[r²SCAN+D3(BJ)-ATM] tetragonal ordered Mg0.125Zn0.875O (space group I-42m), neutral Zn monovacancy (V_Zn) (site 2 of 3), cell size N_atoms = 32: cell spin magnetic moment = 1.997 μB, largest atomic spin magnetic moment = 0.395 μB
[r²SCAN] beta-CoSO4, neutral Co-on-S antisite (Co_S), cell size N_atoms = 48 (remark: not the ground state): cell spin magnetic moment = 27 μB, largest atomic spin magnetic moment = 2.763 μB
[r²SCAN+rVV10] L12 Cu3Au (space group Pm-3m), substitutional Co on the Au site (Co_Au), 1 of 8 replaced (remark: doubtful): cell spin magnetic moment = 1.974 μB
[PBEsol] CsVF3 (space group Pm-3m), neutral H interstitial, 30-atom cell: cell spin magnetic moment = 1 μB, largest atomic spin magnetic moment = 2.361 μB
[HSE06] tetragonal ordered GaAs0.8Sb0.2 (space group I-4), neutral Ga-on-Sb antisite (Ga_Sb), cell size N_atoms = 40 (remark: doubtful): cell spin magnetic moment = 0.250 μB, largest atomic spin magnetic moment = 0.040 μB
[HSE12s] tetragonal FeMnSr2O6 (space group P4/mmm), neutral Sr monovacancy (V_Sr), cell size N_atoms = 40: cell spin magnetic moment = 26.02 μB, largest atomic spin magnetic moment = 3.670 μB
[PBEsol] Mg3Zn4S2Se5 (space group R3m), Sb substituting for S (next to 4 Zn), 1 in 6: cell spin magnetic moment = 1 μB, largest atomic spin magnetic moment = 0.224 μB
[r²SCAN+D3(BJ)] tetragonal GeS2 (space group P4_2/nmc), substitutional Ta on the Ge site (Ta_Ge), 1 of 8 replaced (remark: doubtful): cell spin magnetic moment = 0.111 μB, largest atomic spin magnetic moment = 0.044 μB
[MS0] tetragonal B4PAsSb2 (space group I-42m), neutral B monovacancy (V_B), cell size N_atoms = 32 (remark: doubtful: the moment doesn't fit the electron count, so bands are partly filled on this k-mesh): cell spin magnetic moment = 0.725 μB, largest atomic spin magnetic moment = 0.068 μB
[r²SCAN] rhombohedral MoSc3O6 (space group R-3), substitutional La on the Sc site (La_Sc), 1 of 12 replaced: cell spin magnetic moment = 12 μB, largest atomic spin magnetic moment = 1.868 μB
[r²SCAN] monoclinic Ba3NF3 (space group P2_1/m), substitutional Se on the N site (Se_N), 1 of 4 replaced: cell spin magnetic moment = 1 μB, largest atomic spin magnetic moment = 0.028 μB
[HSE06] triclinic Nb2Cu3O8 (space group P-1), substitutional As on the Nb site (As_Nb), 1 of 4 replaced (remark: not the ground state): cell spin magnetic moment = 6 μB, largest atomic spin magnetic moment = 0.760 μB
[r²SCAN] triclinic Ti2PbSrO6 (space group P-1), neutral Li interstitial (Li_i), cell size N_atoms = 40 (remark: doubtful): cell spin magnetic moment = 0.148 μB, largest atomic spin magnetic moment = 0.016 μB
[vdW-DF2] triclinic ZnKB3O6 (space group P-1), substitutional Bi on the Zn site (Bi_Zn), 1 of 4 replaced: cell spin magnetic moment = 1 μB
[LDA] trigonal Ga3BN3P (space group P3m1), neutral Ga monovacancy (V_Ga) (site 3 of 3), cell size N_atoms = 32 (remark: doubtful: the moment doesn't fit the electron count, so bands are partly filled on this k-mesh): cell spin magnetic moment = 1.999 μB, largest atomic spin magnetic moment = 0.210 μB
[DSH] hexagonal YSeF (space group P6_3/mmc), substitutional As on the Se site (As_Se), 1 of 8 replaced (remark: doubtful): cell spin magnetic moment = 1 μB, largest atomic spin magnetic moment = 0.348 μB
[HSE06] monoclinic Cd5MgTe6 (space group P2), neutral Mg self-interstitial (Mg_i), cell size N_atoms = 24 (remark: doubtful): cell spin magnetic moment = 0.246 μB, largest atomic spin magnetic moment = 0.014 μB
[r²SCAN] hexagonal Mo3Mg2O8 (space group P6_3mc), substitutional Mn on the Mo site (Mn_Mo), 1 of 6 replaced (remark: doubtful: a label or description may not fit the structure that was computed): cell spin magnetic moment = 1 μB, largest atomic spin magnetic moment = 1.968 μB
[r²SCAN0] monoclinic ZrHfS2Se2 (space group P2/m), substitutional Bi on the Se site (Bi_Se) (next to 3 Zr), 1 of 8 replaced (remark: doubtful): cell spin magnetic moment = 0.500 μB, largest atomic spin magnetic moment = 0.218 μB
[GAM] MgHfN2 (space group R-3m), Si substituting for N, 1 in 14 (remark: doubtful): cell spin magnetic moment = 0.482 μB, largest atomic spin magnetic moment = 0.093 μB
[HSE06] trigonal CoIrSrO6 (space group P312), neutral H interstitial (H_i), cell size N_atoms = 27: cell spin magnetic moment = 1 μB, largest atomic spin magnetic moment = 0.795 μB
[SCAN] monoclinic RhLi2K2O4 (space group C2/m), substitutional Na on the Li site (Na_Li), 25% Na substitution: cell spin magnetic moment = 2 μB, largest atomic spin magnetic moment = 0.619 μB
[r²SCAN] Cd5S3Te2 (space group Cm), Sb substituting for Te, 1 in 6 (remark: doubtful: the moment doesn't fit the electron count, so bands are partly filled on this k-mesh): cell spin magnetic moment = 0.667 μB, largest atomic spin magnetic moment = 0.203 μB
[N12] beta-TaNO, substitutional Cu on the Ta site (Cu_Ta), 1 of 8 replaced: cell spin magnetic moment = 2 μB, largest atomic spin magnetic moment = 0.491 μB